At the HSE06 level, the La–Li complex (La_{Hf}–Liᵢ) in m-HfO₂ (remark: some electrons of La_Hf–Li_i(-2) may be the host's own; shallow levels aren't counted) shows a minimum stable charge of -2 e.